DFT-HSE06 run on orthorhombic Mg1 Se1 in Pmmn, sulfur replacing selenium (site 2 of 2), 8.33% S finished: calculated largest E_g near the Fermi energy = 3.562 eV, calculated E_gap (HOMO-LUMO) = 3.562 eV; vs lab value: undoped Mg1 Se1 (zinc blende, F-43m): band gap 4.05 eV (300 K)